First-principles data

With r²SCAN with HSE06 band edges, we obtain for a thulium-for-magnesium substitution in Mg4TiN4 in P-1 (site 2i at 0.25 0.74 0.5, in the growth that favours it most) (remark: further charges may be stable) a formation energy with Fermi level at valence band top (charge +1) of -1.47 eV and a formation energy with Fermi level at valence band top (charge 0) of 1.19 eV.

With r²SCAN+rVV10 with HSE06 band edges, we obtain for Mg vacancy in MgCdGe2As4 in I-4 (in the growth that favours it most) a formation energy with Fermi level at valence band top (charge -1) of 2.30 eV and a formation energy with Fermi level at valence band top (charge -2) of 2.54 eV.

With r²SCAN with HSE06 band edges, we obtain for a lithium-for-copper substitution in enargite-type copper selenophosphate (site 2a at 0 0.15 0, in the growth that favours it most) a formation energy with Fermi level in mid gap of 0.07 eV.

With HSE06, we obtain for an aluminum-for-titanium substitution in sillenite Bi12TiO20 (remark: further charges may be stable) a transition level above valence band (+1/-1) of 0.52 eV and a transition level below conduction band (+1/-1) of 3.01 eV.

With HSE06, we obtain for an aluminum–sodium defect pair (Al_Mg–Na_Mg) in magnesium oxide in Fm-3m a binding energy (positive if they attract) (Al_Mg(+1) + Na_Mg(-1) → Al_Mg–Na_Mg(0)) of 0.41 eV.

Calculations on a (001) slab of BaCaCrF7 in P2/c (terminated by 3 F, with Ba beneath) with r²SCAN+U yield a moment within spheres of topmost atoms (Cr) of 2.36 μB.

With r²SCAN with HSE06 band edges, we obtain for an aluminum-for-carbon substitution in 21R-silicon carbide in R3m (site 3a at 0 0 0.27, in the growth that favours it most) (remark: further charges may be stable) a formation energy with Fermi level at valence band top (charge +3) of 4.12 eV, a formation energy with Fermi level at valence band top (charge +2) of 4.97 eV, a formation energy with Fermi level at valence band top (charge +1) of 5.83 eV, a formation energy with Fermi level at valence band top (charge 0) of 7.33 eV and a formation energy with Fermi level at valence band top (charge -1) of 9.69 eV.

Calculations on the lanthanum vacancy in LaPS in Pnma (site 4c at 0.48 0.25 0.85) with r²SCAN with HSE06 band edges (remark: further charges may be stable) yield a unpaired electrons (charge -1) of 0.00 and a unpaired electrons (charge -2) of 1.